Crystal & Space group & System & Functional & Result \\
\hline
CsVCl6 & F-43m & - & WC & computed band gap 1.0 eV \\
ordered Fe$_2$Si$_{1.5}$Ge$_{1.5}$ & C222 & [001] axis strained uniaxially by -1.5% & CHGNet 0.3.0+D3(BJ) (machine-learned potential) & strain energy E$_s$ 1.075 meV/atom; σ$_{uniaxial}$ (tensile > 0) -1.849 GPa \\